Calculated properties

With r2SCAN, we obtain for tetragonal Sc$_{2}$MnPt$_{9}$ (No. 123) a site moments (Mn) of 4.13 μB.
Calculations on cubic Rh$_{2}$FeIn (No. 225) with r2SCAN yield a site moments (Rh) of 0.58 μB and a site moments (Fe) of 3.49 μB.
Calculations on rhombohedral Am$_{6}$ReO$_{12}$ (No. 148) with r2SCAN yield a site moments (Am) of 5.25 μB and a site moments (Re) of 0.86 μB.
Calculations on rhombohedral Ra$_{3}$Re$_{2}$O$_{9}$ (No. 166) with r2SCAN yield a site moments (Re) of 0.38 μB.
With r2SCAN, we obtain for tetragonal CaCrRuP$_{2}$ (No. 119) a site moments (Cr) of 2.48 μB and a site moments (P) of -0.07 μB.
Calculations on orthorhombic EuMgH$_{4}$ (No. 36) with r2SCAN yield a site moments (Eu) of 6.63 μB.
With r2SCAN+rVV10, we obtain for monoclinic Ni$_{2}$VS$_{3}$ (No. 11) a site moments (V) of -0.63 μB.
Calculations on trigonal Sr$_{3}$Fe$_{2}$ZrO$_{9}$ (No. 164) with r2SCAN+U yield a site moments (Fe) of 3.48 μB.
Calculations on Cu2NiMn3O8 (R-3m) with r2SCAN+U yield a site moments (Cu) of -0.37 μB, a site moments (Ni) of -1.66 μB and a site moments (Mn) of 3.00 μB.
With r2SCAN, we obtain for orthorhombic Zr$_{6}$MnFe$_{5}$ (No. 71) a site moments (Mn) of 3.56 μB.
With r2SCAN, we obtain for cubic Ti$_{2}$FeRh (No. 225) a site moments (Ti) of -0.44 μB, a site moments (Fe) of 1.89 μB and a site moments (Rh) of 0.28 μB.
With r2SCAN, we obtain for La7Y2 (P-31m) a site moments (Y) of 0.56 μB.